Computed values

| formula | space group | theory | result |
|---|---|---|---|
| lithium aluminum disulfide (LiAlS$_{2}$) | Pna2$_{1}$ | r²SCAN | depth of absorption at 30.4 nm by TDDFT 487.1 nm; depth of absorption at 58.4 nm by TDDFT 29.1 nm; reflectance at 30.4 nm by TDDFT 0.16 %; reflectance at 58.4 nm by TDDFT 6.4 %; depth of absorption at 30.4 nm over that at 58.4 nm 16.7 |
| Cs$_{2}$LiAlCl$_{6}$ | Fm-3m | LDA | depth of absorption at 30.4 nm by TDDFT 170.1 nm; depth of absorption at 58.4 nm by TDDFT 9.5 nm; reflectance at 30.4 nm by TDDFT 0.43 %; reflectance at 58.4 nm by TDDFT 14.8 %; depth of absorption at 30.4 nm over that at 58.4 nm 18.0 |
| MgPt$_{5}$As | P4/mmm | LDA | depth of absorption at 30.4 nm by TDDFT 11.7 nm; depth of absorption at 58.4 nm by TDDFT 6.4 nm; reflectance at 30.4 nm by TDDFT 1.68 %; reflectance at 58.4 nm by TDDFT 17.4 % |
| Mo$_{6}$IrSi | Pm-3 | LDA | depth of absorption at 30.4 nm by TDDFT 5.2 nm; depth of absorption at 58.4 nm by TDDFT 6.1 nm; reflectance at 30.4 nm by TDDFT 5.3 %; reflectance at 58.4 nm by TDDFT 36.7 % |
| Ba2Rh3Ir2B4 | Fmmm | LDA | depth of absorption at 30.4 nm by TDDFT 19.2 nm; depth of absorption at 58.4 nm by TDDFT 5.3 nm; reflectance at 30.4 nm by TDDFT 1.23 %; reflectance at 58.4 nm by TDDFT 19.1 % |
| η-carbide Nb$_{3}$Cr$_{3}$C | - | r²SCAN | depth of absorption at 30.4 nm by TDDFT 7.0 nm; depth of absorption at 58.4 nm by TDDFT 7.7 nm; reflectance at 30.4 nm by TDDFT 3.0 %; reflectance at 58.4 nm by TDDFT 22.3 % |
| rutile chromium(IV) oxide | - | LDA | depth of absorption at 30.4 nm by TDDFT 17.5 nm; depth of absorption at 58.4 nm by TDDFT 6.0 nm; reflectance at 30.4 nm by TDDFT 0.75 %; reflectance at 58.4 nm by TDDFT 13.1 %; depth of absorption at 30.4 nm over that at 58.4 nm 2.9 |
| americium trichloride (AmCl$_{3}$) | P6$_{3}$/m | LDA | depth of absorption at 30.4 nm by TDDFT 36.5 nm; depth of absorption at 58.4 nm by TDDFT 10.6 nm; reflectance at 30.4 nm by TDDFT 0.59 %; reflectance at 58.4 nm by TDDFT 7.3 %; depth of absorption at 30.4 nm over that at 58.4 nm 3.4 |
| Li2PbS4Si | I-42m | LDA | depth of absorption at 30.4 nm by TDDFT 58.5 nm; depth of absorption at 58.4 nm by TDDFT 18.3 nm; reflectance at 30.4 nm by TDDFT 0.15 %; reflectance at 58.4 nm by TDDFT 7.0 %; depth of absorption at 30.4 nm over that at 58.4 nm 3.2 |
| K2PuCl6 | C2/m | LDA | depth of absorption at 30.4 nm by TDDFT 60.8 nm; depth of absorption at 58.4 nm by TDDFT 11.2 nm; reflectance at 30.4 nm by TDDFT 0.50 %; reflectance at 58.4 nm by TDDFT 5.3 %; depth of absorption at 30.4 nm over that at 58.4 nm 5.4 |
| Li2SrSiS4 | I-42m | r²SCAN | depth of absorption at 30.4 nm by TDDFT 92.4 nm; depth of absorption at 58.4 nm by TDDFT 17.4 nm; reflectance at 30.4 nm by TDDFT 0.35 %; reflectance at 58.4 nm by TDDFT 4.7 %; depth of absorption at 30.4 nm over that at 58.4 nm 5.3 |
| Rb$_{2}$LiGdCl$_{6}$ | Fm-3m | LDA | depth of absorption at 30.4 nm by TDDFT 72.3 nm; depth of absorption at 58.4 nm by TDDFT 9.5 nm; reflectance at 30.4 nm by TDDFT 0.46 %; reflectance at 58.4 nm by TDDFT 9.9 %; depth of absorption at 30.4 nm over that at 58.4 nm 7.6 |
| KMgCl3 | P4/mbm | LDA | depth of absorption at 30.4 nm by TDDFT 119.0 nm; depth of absorption at 58.4 nm by TDDFT 12.4 nm; reflectance at 30.4 nm by TDDFT 0.48 %; reflectance at 58.4 nm by TDDFT 5.4 %; depth of absorption at 30.4 nm over that at 58.4 nm 9.6 |
| BC$_{2}$N | Pmm2 | LDA | depth of absorption at 30.4 nm by TDDFT 23.7 nm; depth of absorption at 58.4 nm by TDDFT 4.5 nm; reflectance at 30.4 nm by TDDFT 3.83 %; reflectance at 58.4 nm by TDDFT 36.0 % |
| LiPCl$_{6}$ | R-3 | LDA | depth of absorption at 30.4 nm by TDDFT 304.3 nm; depth of absorption at 58.4 nm by TDDFT 9.9 nm; reflectance at 30.4 nm by TDDFT 0.43 %; reflectance at 58.4 nm by TDDFT 12.3 %; depth of absorption at 30.4 nm over that at 58.4 nm 30.8 |
| Li$_{4}$S | I4$_{1}$/amd | LDA | depth of absorption at 30.4 nm by TDDFT 1057.8 nm; depth of absorption at 58.4 nm by TDDFT 53.5 nm; reflectance at 30.4 nm by TDDFT 0.02 %; reflectance at 58.4 nm by TDDFT 1.4 %; depth of absorption at 30.4 nm over that at 58.4 nm 19.8 |
| cubic perovskite cesium magnesium trichloride | - | LDA | depth of absorption at 30.4 nm by TDDFT 165.0 nm; depth of absorption at 58.4 nm by TDDFT 10.1 nm; reflectance at 30.4 nm by TDDFT 0.38 %; reflectance at 58.4 nm by TDDFT 13.6 %; depth of absorption at 30.4 nm over that at 58.4 nm 16.4 |
| LiMg$_{3}$S$_{3}$Cl | P4/mmm | LDA | depth of absorption at 30.4 nm by TDDFT 600.7 nm; depth of absorption at 58.4 nm by TDDFT 21.0 nm; reflectance at 30.4 nm by TDDFT 0.15 %; reflectance at 58.4 nm by TDDFT 6.9 %; depth of absorption at 30.4 nm over that at 58.4 nm 28.5 |
| Ru$_{2}$B$_{3}$ | P6$_{3}$/mmc | r²SCAN | depth of absorption at 30.4 nm by TDDFT 21.4 nm; depth of absorption at 58.4 nm by TDDFT 5.0 nm; reflectance at 30.4 nm by TDDFT 1.44 %; reflectance at 58.4 nm by TDDFT 35.8 % |
| Rb$_{2}$GeCl$_{6}$ | Fm-3m | LDA | depth of absorption at 30.4 nm by TDDFT 83.7 nm; depth of absorption at 58.4 nm by TDDFT 8.3 nm; reflectance at 30.4 nm by TDDFT 0.51 %; reflectance at 58.4 nm by TDDFT 13.7 %; depth of absorption at 30.4 nm over that at 58.4 nm 10.1 |
| TcPt$_{2}$ | I4/mmm | r²SCAN | depth of absorption at 30.4 nm by TDDFT 11.3 nm; depth of absorption at 58.4 nm by TDDFT 3.8 nm; reflectance at 30.4 nm by TDDFT 1.61 %; reflectance at 58.4 nm by TDDFT 28.3 % |
| Re$_{3}$BeAlSi$_{4}$ | Cm | LDA | depth of absorption at 30.4 nm by TDDFT 73.8 nm; depth of absorption at 58.4 nm by TDDFT 11.4 nm; reflectance at 30.4 nm by TDDFT 0.34 %; reflectance at 58.4 nm by TDDFT 43.9 % |
| molybdenum diboride (MoB$_{2}$) | P6$_{3}$/mmc | LDA | depth of absorption at 30.4 nm by TDDFT 10.6 nm; depth of absorption at 58.4 nm by TDDFT 7.0 nm; reflectance at 30.4 nm by TDDFT 1.77 %; reflectance at 58.4 nm by TDDFT 35.4 % |
| FeIr | Pm-3m | r²SCAN | depth of absorption at 30.4 nm by TDDFT 14.2 nm; depth of absorption at 58.4 nm by TDDFT 5.5 nm; reflectance at 30.4 nm by TDDFT 1.81 %; reflectance at 58.4 nm by TDDFT 18.8 % |
| LaZr2Os5Ir | I4mm | LDA | depth of absorption at 30.4 nm by TDDFT 13.9 nm; depth of absorption at 58.4 nm by TDDFT 6.4 nm; reflectance at 30.4 nm by TDDFT 2.04 %; reflectance at 58.4 nm by TDDFT 18.0 % |
| Cs2WBr6 | Fm-3m | LDA | depth of absorption at 30.4 nm by TDDFT 57.6 nm; depth of absorption at 58.4 nm by TDDFT 12.9 nm; reflectance at 30.4 nm by TDDFT 0.36 %; reflectance at 58.4 nm by TDDFT 8.9 %; depth of absorption at 30.4 nm over that at 58.4 nm 4.5 |
| W3Pt | Pm-3n | r²SCAN | depth of absorption at 30.4 nm by TDDFT 13.5 nm; depth of absorption at 58.4 nm by TDDFT 4.6 nm; reflectance at 30.4 nm by TDDFT 0.80 %; reflectance at 58.4 nm by TDDFT 32.8 % |
| EuAgCl$_{4}$ | I4$_{1}$/a | LDA | depth of absorption at 30.4 nm by TDDFT 32.5 nm; depth of absorption at 58.4 nm by TDDFT 11.4 nm; reflectance at 30.4 nm by TDDFT 0.56 %; reflectance at 58.4 nm by TDDFT 6.4 %; depth of absorption at 30.4 nm over that at 58.4 nm 2.9 |
| lithium chloride (LiCl) | P4$_{2}$/mnm | r²SCAN | depth of absorption at 30.4 nm by TDDFT 500.9 nm; depth of absorption at 58.4 nm by TDDFT 16.3 nm; reflectance at 30.4 nm by TDDFT 0.16 %; reflectance at 58.4 nm by TDDFT 5.4 %; depth of absorption at 30.4 nm over that at 58.4 nm 30.7 |
| AlCl6Cs3 | Fm-3m | LDA | depth of absorption at 30.4 nm by TDDFT 180.8 nm; depth of absorption at 58.4 nm by TDDFT 12.4 nm; reflectance at 30.4 nm by TDDFT 0.32 %; reflectance at 58.4 nm by TDDFT 6.9 %; depth of absorption at 30.4 nm over that at 58.4 nm 14.5 |
| Cs2LiFeCl6 | Fm-3m | LDA | depth of absorption at 30.4 nm by TDDFT 131.5 nm; depth of absorption at 58.4 nm by TDDFT 9.0 nm; reflectance at 30.4 nm by TDDFT 0.42 %; reflectance at 58.4 nm by TDDFT 14.5 %; depth of absorption at 30.4 nm over that at 58.4 nm 14.6 |
| B1 lithium hydride | - | r²SCAN | depth of absorption at 30.4 nm by TDDFT 411.0 nm; depth of absorption at 58.4 nm by TDDFT 90.9 nm; reflectance at 30.4 nm by TDDFT 0.04 %; reflectance at 58.4 nm by TDDFT 1.9 %; depth of absorption at 30.4 nm over that at 58.4 nm 4.5 |